Simulation summary

Calculations on an O atom (of a hydroxyl; neighbours Ga at 1.88 Å (which has 4 O), In at 2.21 Å (6 O); H at 1.000 Å; 1.0 Å from the defect) at interstitial H (charge +1; as a hydroxyl; nearest metals Ga at 2.3 Å, In at 2.6 Å, Ga at 2.8 Å, Ga at 2.8 Å and Ga at 2.9 Å) in amorphous In-Ga-Zn oxide (In:Ga:Zn = 1:2:1) with r²SCAN with half a core hole (remark: such values missed their lab check; a learned potential made the glass) yield a shift in the O K-edge absorption threshold with respect to the same atom without the defect of 2.08 eV and a change in oxygen K-edge X-ray absorption centroid energy from that of the same atom without the defect of 1.65 eV. Calculations on Ge on Se's site in rhombohedral Bi2Se3 (space group R-3m) (on the 6c site with 3 Bi neighbours at a mean 2.85 Å) with HSE06 (remark: this charge state isn't settled) yield a nearest-neighbour distance dNN of Ge (neighbour: Se), charge +4 of 2.44 Å, a distance of the Ge atom from the lattice site, charge +4 of 2.05 Å, a nearest-neighbour distance dNN of Ge (neighbour: Se), charge 0 of 2.53 Å, a distance of the Ge atom from the lattice site, charge 0 of 0.52 Å, a nearest-neighbour distance dNN of Ge (neighbour: Bi), charge -2 of 2.83 Å and a distance of the Ge atom from the lattice site, charge -2 of 0.45 Å.